Computed values

At the r2SCAN on r2SCAN+rVV10 geometries level, a C atom (bonded to 3 H and O; one of 4 alike) of intact adsorbed Hf(OMe)4 on Al$_{2}$O$_{3}$ (amorphous, 7.2 surface OH per nm²) (adsorbate coverage of 0.90 per nm²) (remark: one small patch, and a learned potential made the glass; the surface is metastable, as it has a lower form; partly dissociated, with a bond stretched by over 18%; a bond of the surface opens) shows a Bader charge on C in the ground state of 0.52 e, a QTAIM charge of C in the presence of the core hole, including the hole's charge of -0.55 e, a Bader electron gain ΔN of the adsorbate in response to core ionization (overestimates the transferred charge) of 0.15 and a spread of the C 1s initial-state shifts across like atoms (highest minus lowest) of 0.49 eV. At the r2SCAN on r2SCAN+rVV10 geometries level, a C atom (in C2H4O; bonded to 3 H and C) of reacted MeCHO (turned into C3H7O (with CH3 from the slab, on Si)) on a-SiO$_{2}$ (4.1 Si-CH$_{3}$/nm²) (adsorbate coverage of 0.69 per nm²) (remark: one small patch, and a learned potential made the glass; other products may be lower) shows a Bader charge on C in the ground state of 0.05 e, a QTAIM charge of C in the presence of the core hole, including the hole's charge of -1.09 e and a Bader electron gain ΔN of the adsorbate in response to core ionization (overestimates the transferred charge) of 0.22. At the r2SCAN on r2SCAN+rVV10 geometries level, a C atom (in C8H20N2Si; bonded to 3 H and C; C-C 1.52 Å; one of 3 alike) of reacted SiH2(NHtBu)2 (split into C8H21N2Si (on Ru) and H (on Ru)) on bare Ru(0001) surface (adsorbate coverage of 0.63 per nm²) (remark: other products may be lower) shows a Bader charge on C in the ground state of -0.04 e, a QTAIM charge of C in the presence of the core hole, including the hole's charge of -1.12 e, a Bader electron gain ΔN of the adsorbate in response to core ionization (overestimates the transferred charge) of 0.46 and a spread of the C 1s initial-state shifts across like atoms (highest minus lowest) of 0.28 eV. According to r2SCAN on r2SCAN+rVV10 geometries, a C atom (in C5MoO5; bonded to O and Mo; one of 2 alike) of the adsorbed product of the step Mo(CO)6 → Mo(CO)5* + CO* on bare Mo(110) surface (adsorbate coverage of 0.89 per nm²) (remark: the product may have lower forms) has a Bader charge on C in the ground state of 0.91 e, a QTAIM charge of C in the presence of the core hole, including the hole's charge of 0.27 e and a Bader electron gain ΔN of the adsorbate in response to core ionization (overestimates the transferred charge) of 0.95.